Simulation summary

Q: What does RPA@r²SCAN give for hexagonal close-packed Sn?
A: The E − E(diamond structure) is 139.8 meV/atom.